r2SCAN gives SmYV2O6 [P21/m, No. 11] a bulk modulus of 198 GPa.